{"formula": "a-In–Ga–Zn–O with cation ratio In:Ga:Zn = 3:1:1", "case": "Ga atom (neighbours O at 1.79, 1.82, 1.83 and 1.90 Å; nearest metal Zn at 3.16 Å), undefected host, quenched structure no. 4", "xc": "r2SCAN ΔSCF", "remark": "not checked against measurements; a learned potential made the glass", "Ga 2p core-level binding energy shift relative to the Ga average in the defect-free film [eV]": -0.17}
{"formula": "reaction Co(Cp)* → Co* + (Cp)* on Co/Si-terminated CoSi2(110)", "xc": "optB88-vdW//rev-vdW-DF2", "remark": "the same calculation in rev-vdW-DF2 missed its lab check", "activation energy from the adsorbed reactant [eV]": 0.29}
{"formula": "gas-phase dissociative attachment (e + SnCl₂(NH₂)₂ → NH₂ + SnCl₂(NH₂)⁻)", "xc": "ωB97M-V//ωB97X-D3(BJ)", "remark": "not checked against measurements", "0 K thermochemical threshold energy [eV]": -0.36}
{"formula": "gas-phase reaction [BiF3]2 → 2 BiF3", "xc": "CCSD(T)//PBE0-D3(BJ)", "remark": "not checked against measurements", "ΔH_298K of dissociation [kJ mol⁻¹]": 77.6}
{"formula": "CrB-type ZrAl", "sg": "Cmcm", "case": "a < c < b", "xc": "r2SCAN + Boltzmann transport with electron-phonon scattering", "remark": "this method missed its lab check", "a-axis phonon-limited resistivity at 295 K [uOhm cm]": 18.1, "b-axis phonon-limited resistivity at 295 K [uOhm cm]": 46.3, "ρ_ph along the c axis at 295 K [uOhm cm]": 39.7, "resistivity due to phonon scattering at T = 295 K (1/σ_avg, with σ averaged over directions) [uOhm cm]": 29.4, "EMFP at 295 K (ρλ product / phonon-limited resistivity) [nm]": 4.70}
{"formula": "clean monoclinic HfO₂(1̄11)", "case": "ordered monolayer of the carboxylic acid C13H26O2 (R-COOH → RCOO* + H*, R = dodecyl, H* on a surface anion), molecules packed at 2.29 per nm², 1 to a cell", "xc": "optB88-vdW on rev-vdW-DF2 geometries", "remark": "this kind of calculation missed its lab check; such changes were mostly too negative", "work function change upon coating (vacuum level shift, no band bending) [eV]": -1.47}
{"formula": "underdense amorphous InGaZnO₄ of density 4.75 g/cm³", "case": "O atom (bonded to 1 Ga and 2 Zn; 3.59 Å from the defect) at interstitial H (charge +1; as a hydroxyl; nearest metals Zn at 2.4 Å, In at 2.5 Å, Zn at 2.8 Å, Zn at 2.9 Å and Ga at 3.2 Å)", "xc": "HSE06 on r2SCAN geometries", "remark": "such values missed their lab check; a learned potential made the glass; includes a lasting rearrangement of the glass", "¹⁷O quadrupolar coupling constant C_Q [MHz]": 5.40}
{"formula": "Cu_2 on hydroxylated α-Al₂O₃(0001) (15.3 bridging OH nm⁻²)", "case": "most stable horizontal arrangement", "xc": "r2SCAN+rVV10", "remark": "may include a change of the surface itself", "smallest Cu-Cu separation within the cluster [angstrom]": 2.22, "d_min(O_surf) [angstrom]": 2.15, "overall charge state of the cluster from Bader charge analysis [e]": -0.01, "net spin magnetization of the cluster by Hirshfeld partitioning [Bohr magnetons]": 0.0, "adhesion energy from a single-point free-cluster reference at the supported geometry (positive if bound) [eV]": 0.71}